{"formula": "Bi3SbTe6", "case": "ultrathin sheet, both in-plane lattice constants changed by -1.2%", "xc": "HSE06", "electron affinity (EA) [eV]": 4.01}